DFT results

Calculations on atomic C on I-precovered Rh(111) (6.0 I/nm²) (1.01 nm² cell) with rev-vdW-DF2 yield a minimum adsorbate–surface C–Rh distance of 1.84 angstrom.